With PBEsol, we obtain for the (10-10) surface plane of Mn3PtRh2 (space group P-3m1, trigonal) (7.4 Å thick layer) a surface formation energy of 2.4 J/m2.
With HSE06, we obtain for Br substituting for Se (Br_Se) in Hg2SeTe (space group P-4m2, tetragonal) (1 of 8 replaced) a theoretical gap between the highest occupied and lowest unoccupied levels of 0.000 eV.